Simulation summary

Within DFT-HSE06, a scandium dopant on a gallium site adjacent to a nitrogen monovacancy (Sc_Ga–V_N) in wurtzite GaN (No. 186) (charge -1, spin 1, about Cs symmetry, nucleus: Ga with 3 N at 1.99 to 2.00 Å, 2.87 Å from the atom with the most spin) (remark: the ground state is unsure; the isotropic part lacks core polarization) is found to have a gallium-69 contact hyperfine constant of 711 MHz and a ⁶⁹Ga anisotropic hyperfine parameter b (A∥ = a + 2b) of 25.0 MHz.